| formula | space group | functional | result |
|---|---|---|---|
| Co2Ca4BaN4 | P4/ncc, #130 | r²SCAN | rms displacement at 298 K (Ba, c) 0.135 Å; rms displacement at 298 K (Ba, perpendicular to c) 0.091 Å; rms displacement at 298 K (Ca, c) 0.083 Å; rms displacement at 298 K (Ca, perpendicular to c) 0.088 Å; rms displacement at 298 K (Co, c) 0.075 Å; rms displacement at 298 K (Co, perpendicular to c) 0.085 Å |
| MnGa2S4 | P-42m | r²SCAN | rms displacement at 298 K (Mn, c) 0.095 Å; rms displacement at 298 K (Mn, perpendicular to c) 0.115 Å; rms displacement at 298 K (Ga, c) 0.106 Å; rms displacement at 298 K (Ga, perpendicular to c) 0.095 Å; rms displacement at 298 K (S, c) 0.102 Å; rms displacement at 298 K (S, perpendicular to c) 0.101 Å |